Simulation summary

r²SCAN run on Ag1 Ga3 Zr2 (Cm, monoclinic) finished: shear modulus μ = 59.0 GPa, Young's modulus E = 152 GPa, Poisson's ratio (μ) = 0.29, mass density = 7.73 g/cm3, B = 120 GPa, universal anisotropy factor AU = 1.2
r²SCAN run on Au2 Ge1 Mg3 (P4/mmm, tetragonal) finished: Au 5d PDOS per atom integrated over occupied states = 9.8, occupied Au 5d band center relative to the Fermi level = -5.14 eV, Ge 4s PDOS per atom integrated over occupied states = 1.8, occupied Ge 4s band center relative to the Fermi level = -8.25 eV, Ge 4p PDOS per atom integrated over occupied states = 3.5, occupied Ge 4p band center relative to the Fermi level = -3.02 eV
r²SCAN run on Ga2 Ge4 Mn6 Sc1 (P-6m2, hexagonal) finished: net spin moment = 0.00 μB/atom
r²SCAN run on YRuPd2B (P4/mmm) finished: principal component of the electric field gradient at the yttrium site = 4.06 ×10²¹ V/m², ηQ(Y) = 0.00, principal component of the electric field gradient at the ruthenium site = -4.79 ×10²¹ V/m², ηQ(Ru) = 0.00, size of the Ru NMR quadrupolar coupling CQ = 53.3 MHz, highest Ru NQR frequency = 16.0 MHz
r²SCAN run on Al1 Ta1 Ti2 (Cmcm, orthorhombic) finished: ρλ along the worst axis = 22.9 ×10⁻¹⁶ Ω m²
r²SCAN run on CaMg3Ni (Cmmm) finished: shortest Mg–Ni bond length = 2.60 Å, shortest Ca–Ni bond length = 3.01 Å
r²SCAN run on Ga7 Ir1 La2 (P-4m2, tetragonal) finished: CIE 1976 lightness = 83, a* = -1, b* value = 7, CIE 1976 a,b chroma = 7
r2SCAN+U run on La4 Mg1 Mn3 O12 (P-1, triclinic) finished: μ_0M_s = 0.54 T, spin polarisation P(EF) = 100 %
r2SCAN+U+rVV10 shifted to the HSE06 gap run on Cr1 O8 Re2 (C2/m, monoclinic) finished: index of refraction at 589 nm along a principal axis tilted 30° from a = 0.52, refractive index (589 nm, 28° from c) = 2.22, refractive index along the b axis at 589 nm = 2.34
r2SCAN+U run on Sr2FeCrO6 (P1) finished: splitting between the top valence band and the next same-spin band = 0.27 eV
r²SCAN run on N1 Pt2 Zr4 (Fd-3m, cubic) finished: principal component of the electric field gradient at the nitrogen site = 0.83 ×10²¹ V/m², ηQ(N) = 0.00, size of the N NMR quadrupolar coupling CQ = 0.410 MHz, highest N NQR frequency = 0.308 MHz
r²SCAN run on Fe8 Hf1 W3 (P3m1, trigonal) finished: Hf 5d partial density of states at the Fermi level per eV per Hf atom = 0.86, W 5d partial density of states at the Fermi level per eV per W atom = 1.28, Fe 3d partial density of states at the Fermi level per eV per Fe atom = 0.57
r²SCAN run on Cu1 Pd1 Ru2 Sc4 (R-3m, rhombohedral) finished: interband contribution to ε2 at 0.5 eV = 68, interband contribution to ε2 at 0.75 eV = 45, interband contribution to ε2 at 1 eV = 45, interband contribution to ε2 at 1.25 eV = 34, interband contribution to ε2 at 1.5 eV = 23, interband contribution to ε2 at 2 eV = 12
r2SCAN + SOC run on Co3 Fe1 Pt4 (Pmma, orthorhombic) finished: magnetic anisotropy constant K = 4.17 MJ/m³, MAE = 0.70 meV per magnetic atom, anisotropy field = 8.9 T, dimensionless magnetic hardness (κ) = 1.94, upper limit of the energy product = 277 kJ/m³, net spin magnetization = 1.18 T
r²SCAN run on Ag1 Sc2 Ta1 (P4/mmm, tetragonal) finished: CIE 1976 lightness = 80, a* = -3, b* value = 7, CIE 1976 a,b chroma = 7
r²SCAN run on CuMnAsS4 (Imma) finished: compression modulus = 81 GPa
r2SCAN+U run on Cr1 O24 P6 V5 (P1, triclinic) finished: B/G = 3.11, longitudinal elastic wave velocity (vl) = 8.21 km s⁻¹, transverse acoustic velocity = 3.90 km s⁻¹, average sound velocity = 4.38 km s⁻¹, Debye temperature TD = 573 K, minimum lattice thermal conductivity κ_min = 1.7 W m⁻¹ K⁻¹
r²SCAN run on Ag2 Bi1 Zn1 (P4/mmm, tetragonal) finished: ρλ along the worst axis = 12.6 ×10⁻¹⁶ Ω m²
r²SCAN run on Ti6MoBi2 (P-62m) finished: D(EF) = 0.75 per eV per atom
r2SCAN+rVV10 run on K3 Pu1 Se4 (P2/c, monoclinic) finished: absolute value of the spin moment μS at the Pu site (SOC included) = 3.70 Bohr magnetons, absolute value of the spin moment μS at the Se site (SOC included) = 0.18 Bohr magnetons
r²SCAN run on Pd4GaSn (Pnma) finished: shortest Pd–Ga bond length = 2.50 Å, shortest Pd–Sn bond length = 2.60 Å
r²SCAN run on Y3Ag4Zn2 (Amm2) finished: σ_abs/V for a small spherical nanoparticle in water at λ = 400–700 nm = 24 μm²/μm³, σ_abs/V for a small spherical nanoparticle in water at λ = 700–1350 nm = 6.9 μm²/μm³
r2SCAN shifted to the HSE06 gap run on Na2(SH)Br (P21/m) finished: long-wavelength refractive index = 1.73, clamped-ion dielectric permittivity ε(∞) = 3.00, refractive index at 589 nm = 1.77, long-wavelength birefringence = 0.014, birefringence at 589 nm = 0.011, Abbe number = 30
r²SCAN run on Au8 Ca1 Mg2 (C2/m, monoclinic) finished: ρλ along the worst axis = 22.1 ×10⁻¹⁶ Ω m²
r2SCAN+rVV10 run on Au1 Ba4 Se3 (Pmmm, orthorhombic) finished: mean net atomic charge of Ba from Bader analysis = 1.39 e, mean net atomic charge of Au from Bader analysis = -1.21 e, mean net atomic charge of Se from Bader analysis = -1.45 e
r²SCAN run on Hf1 Ir6 Sc1 (P4/mmm, tetragonal), 193Ir Mössbauer parameters finished: average isomer shift relative to Ir metal = 0.61 mm/s
r²SCAN run on Ca1 N4 Tc1 Zn2 (Pmn2_1, orthorhombic) finished: hull distance = 0.0 meV per atom, cohesive energy Ec = 4.23 eV atom⁻¹, mass density = 5.08 g/cm3
r²SCAN run on Ga6 Pt1 Rh5 (Immm, orthorhombic) finished: σ_abs/V for a small spherical nanoparticle in water at λ = 400–700 nm = 17 μm²/μm³, σ_abs/V for a small spherical nanoparticle in water at λ = 700–1350 nm = 6.7 μm²/μm³
r2SCAN shifted to the HSE06 gap run on H2 I3 O9 Rb1 (P1, triclinic) finished: long-wavelength refractive index = 1.92, clamped-ion dielectric permittivity ε(∞) = 3.67, refractive index at 589 nm = 1.97, long-wavelength birefringence = 0.106, birefringence at 589 nm = 0.120, Abbe number = 25
HSE run on S4 Sn1 Sr3 (I4/mmm, tetragonal) finished: computed energy band gap = 1.41 eV
r²SCAN run on Al4 Pt1 Ru1 Y2 (Amm2, orthorhombic) finished: mean net atomic charge of Y from Bader analysis = 1.67 e, mean net atomic charge of Ru from Bader analysis = -3.81 e, mean net atomic charge of Pt from Bader analysis = -3.90 e, mean net atomic charge of Al from Bader analysis = 1.10 e
r2SCAN+rVV10 run on Cs2 S2 Se1 Si1 (C2/m, monoclinic) finished: ⟨V_Bader⟩(Cs) = 39.4 Å³, ⟨V_Bader⟩(Si) = 6.7 Å³, ⟨V_Bader⟩(Se) = 43.7 Å³, ⟨V_Bader⟩(S) = 37.0 Å³